Simulation summary

## amorphous SrTiO3, reaction Ti-O + NH3 → Ti-NH2 + H-O of one molecule with one Ti-O bond, at one 1.78 Å bond picked as typical, with the attacked Ti bonded to 4 O, and the leaving O to 1 Ti and 3 Sr at angles of 99°, 108° and 133° to the bond
transition-state theory on r2SCAN+rVV10 results
remark: not checked against measurements; a learned potential made the glass; other bonds change too; the search is unsure in glasses with a metal; the attacked bond doesn't fully break; no tunnelling or back reaction
log10 of the rate per bond in s⁻¹ (in equilibrium with the gas at 1 bar, 400 °C): -8.9
log10 of the rate per bond in s⁻¹ (in equilibrium with the gas at 1 bar, 900 °C): -3.0

## HfSiO4 in non-crystalline form, reaction Si-O + HBr → Si-Br + H-O of one molecule with one Si-O bond, one 1.6 Å bond screened for low saddle-point and product energies, nearest neighbours 4 O for the attacked Si and 2 Si for the leaving O, whose bond angle is 130°
transition-state theory on r2SCAN+rVV10 results
remark: not checked against measurements; a learned potential made the glass; other bonds change too; the search is unsure in glasses with a metal; the highest of 2 saddles; the attacked bond doesn't fully break; a higher saddle may lie on the way; no tunnelling or back reaction
log10 of the rate per bond in s⁻¹ (in equilibrium with the gas at 1 bar, 400 °C): 1.3
log10 of the rate per bond in s⁻¹ (in equilibrium with the gas at 1 bar, 900 °C): 3.2

## Ta3N5 in non-crystalline form, reaction Ta-N + NH3 → Ta-NH2 + H-N of one molecule with one Ta-N bond, attack at the Ta of one TaN6 unit, on a typical 2.04 Å bond whose leaving N is shared by 4 Ta at 99°, 112° and 127° to it
transition-state theory on r2SCAN+rVV10 results
remark: not checked against measurements; a learned potential made the glass; other bonds change too; may be several orders of magnitude too high; the search is unsure in glasses with a metal; the attacked bond doesn't fully break; no tunnelling or back reaction
log10 of the rate per bond in s⁻¹ (in equilibrium with the gas at 1 bar, 25 °C): -42.5

## a-Si:H with 10 at.% H (H12Si108 model), reaction Si-Si + H2S → Si-SH + H-Si of one molecule with one Si-Si bond, reaction at one typical bond 2.41 Å long, with 4 Si around the attacked silicon and 4 Si around the outgoing one, whose remaining bonds lie 90°, 107° and 118° from the reacting bond
transition-state theory on r2SCAN+rVV10 results
remark: not checked against measurements; a learned potential made the glass; some cells of the glass have a lower form; no tunnelling or back reaction
log10 of the rate per bond in s⁻¹ (in equilibrium with the gas at 1 bar, 400 °C): -6.6
log10 of the rate per bond in s⁻¹ (in equilibrium with the gas at 1 bar, 900 °C): -1.4